Simulation summary

freestanding (011)-oriented monoclinic ZrO₂ (P21/c) thin film with a thickness of 8 cation layers, 4 H₂O(ads) per side per cell, cell area 38 Å² by r2SCAN+rVV10 (remark: this method missed its lab check) -> surface formation energy (mean of both faces, relative to the crystal and free H2O at 0 K) -0.53 J/m2, reaction energy per H₂O taken up by the bare film (negative if exothermic) -1.377 eV
freestanding (110)-oriented monoclinic Hf₀.₅Zr₀.₅O₂ (P21/c) thin film with a thickness of 8 cation layers, Hf and Zr planes interleaved one by one, -1.5% applied biaxial strain, both faces bare by PBEsol on r2SCAN+rVV10 geometries (remark: not checked against measurements) -> surface formation energy (mean of both faces, relative to the equally strained crystal) 1.51 J/m2, ΔE vs. unstrained bulk m-phase (P21/c) 453.3 meV per cation, ΔE_bulk of the parent crystal at the same strain vs. the strain-free m-phase (P21/c) 15.8 meV per cation, vacuum-level difference ΔE_vac between the two sides (absolute value) 0.05 eV
free-standing (110) slab of cubic (Fm-3m) HfO₂ with 12 cation layers, unpassivated, symmetry enforced by PBEsol on r2SCAN+rVV10 geometries (remark: not checked against measurements; keeps its phase only while its symmetry is held) -> surface formation energy (mean of both faces) 1.52 J/m2, energy with respect to the bulk monoclinic (P21/c) phase 487.7 meV per cation, vacuum-level difference ΔE_vac between the two sides (absolute value) 0.00 eV